DFT results

cubic VIrCoGa (space group No. 216), neutral vanadium vacancy (Vac_{V}), 32-atom cell, chemical potentials of the pure elements; DFT-PBEsol; ΔE_f 1.89 eV
tetragonal La2Pd2Sn (space group No. 127); SevenNet-l3i5 (machine-learned potential) (remark: without LO-TO splitting); top zone-centre optical mode 138 cm^-1
monoclinic RbAgO2 (space group No. 15), (100) surface plane, d_slab = 13.1 Å; HISS; valence band maximum below the vacuum level 5.96 eV
vacancy-ordered double perovskite rubidium hexachlorozirconate; MS1; computed E_g 4.15 eV
tetragonal AgCd2AlSe4 (space group No. 121); HSEsol; computed maximum bandgap in the neighbourhood of the Fermi energy 1.708 eV; computed occupied-unoccupied gap 1.708 eV
Ruddlesden-Popper dibarium stannate (space group No. 139), (100) surface plane, d_slab = 8.3 Å; DFT-PBEsol; surface energy γ 0.86 J m⁻²
rhombohedral AuAlS2 (space group No. 166), (10-10) surface plane, d_slab = 10.2 Å; DFT-r2SCAN; valence band maximum below the vacuum level 5.85 eV
tetragonal La6SnGe (space group No. 123); DFT-HSE06; average DOS within approximately ±0.4 eV of the Fermi level 0.990 states/eV per atom